Calculated properties

Crystal	Symmetry	Functional	Crystallographic density Dx [g/cm³]	Average nearest-neighbour interatomic distance [angstrom]	Lattice parameter along the a axis [angstrom]	c [angstrom]	Mean bond length between the P site and its 6 nearest neighbours [angstrom]
In2GaP2Sb	I4mm, tetragonal	PBE	5.844	2.653	4.054	16.71	2.811